When Co-for-Si substitutional defect at the coincidence heterointerface between C54 TiSi$_{2}$(001) and Si-terminated 3C-SiC(111) (substituting for Si 3.2 Å from the interface plane, one solute atom per 0.59 nm², matched at 3:7 surface cells, rotated by 10.7°, SiC strained by 1.6% and 1%, with a the shortest axis and c the longest) is calculated with r²SCAN (remark: not checked against measurements; an idealized interface, with no sites tried inside the SiC), the impurity segregation energy with respect to a substitutional lattice site in bulk TiSi$_{2}$ (negative if bound) is -1.43 eV.
We ran r²SCAN on Cl in place of Ti at the coincidence-lattice heterointerface of C54 TiSi$_{2}$(001) and N-terminated TiN(111) (substituting for Ti 1.7 Å from the interface plane, one solute atom per 1.38 nm², matched at 7:19 surface cells, rotated by 4.2°, TiN strained by -3.1% and -3.6%, with a the shortest axis and c the longest) (remark: not checked against measurements; an idealized interface, with no sites tried inside the TiN; the solute relaxes over 1 Å off that site) and found that its impurity segregation energy with respect to a substitutional lattice site in bulk TiSi$_{2}$ (negative if bound) is -2.66 eV.